Computed values

When the etch step (*O)Si(OH)3 + H2O(g) → *OH + Si(OH)4(g) (H2O breaking the last Si-O back bond; once the site has reacted with 2 H2O) on SiO₂ (amorphous, free surface OH: 1.4 nm⁻²) (reaction site: Si, initial bonds to O: 1.62, 1.63, 1.63 and 1.64 Å, bond broken: 1.64 Å, cell area: 1.45 nm²) is calculated with r2SCAN+rVV10 (remark: not checked against measurements; one patch of a glass that a learned potential made; one site of one small amorphous model; the surface is metastable, as it has a lower form), the adsorption energy E_ads before reaction (negative = exothermic) is -1.36 eV, the ΔE (separated reactants → separated products) is 0.83 eV, the reaction energy E_rxn (separated reactants to separated products, best of the sites sampled) is 0.76 eV, the reaction energy before product desorption (relative to isolated reactants) is -0.34 eV and the E_des of the gaseous product is 1.17 eV.

We ran HSE06 on Al_Hf–Cuᵢ in m-HfO₂ (ground-state configuration in each charge state) (remark: not checked against measurements) and found that its relaxation volume of the defect with charge +1, electron chemical potential at the VBM is 0.4 Å3 and its Ω_rel for q = +1 with E_F at the conduction-band minimum is 0.5 Å3.